First-principles data

[r2SCAN meta-GGA] CrRhPt2 [I4/mmm]: ⟨V_Bader⟩(Cr) = 9.5 Å^3, ⟨V_Bader⟩(Rh) = 14.5 Å^3, ⟨V_Bader⟩(Pt) = 16.8 Å^3
[r2SCAN meta-GGA] Ti2CrNi [P4/mmm]: ⟨V_Bader⟩(Ti) = 10.6 Å^3, ⟨V_Bader⟩(Cr) = 16.5 Å^3, ⟨V_Bader⟩(Ni) = 17.2 Å^3